Si(111):H, one H on each top Si atom, after substituting F for 5.2 H per nm² (simulation cell with a 1.15 nm² cross-section parallel to the surface) was studied in r2SCAN+rVV10 (remark: from a provisional projection), where its initial mean ICOHP of intact Si–Si backbonds, surface Si later bonded to 1 added F equals -5.55 eV and its ⟨ICOHP⟩ of intact Si–Si backbonds, after modification, surface Si with 1 added F equals -5.69 eV.